HfO₂ (monoclinic, (001) orientation) on SiO₂ (amorphous), Hf atom (bonded to 8 O at 2.05 to 2.60 Å; 3.3 Å from the defect's centre; 1.4 Å into the monoclinic HfO2 from the interface) at an O vacancy with added N (charge +2; spin moment 1 μB; 0.3 Å into the amorphous SiO2 from the interface) in a stack by PBEsol ΔSCF on HSE06 geometries (remark: atoms' shifts narrowly missed their lab check; one small model of the interface; includes a wider rearrangement of the stack; atoms move off their sites; the frozen core made Hf's shifts 21% too large in test molecules) -> initial-state contribution to the Hf 4f core-level shift relative to the average line inside defect-free monoclinic HfO₂ 0.96 eV, final-state binding-energy shift ΔE_final of Hf 4f w.r.t. the interior average of pristine monoclinic-phase HfO₂ -0.01 eV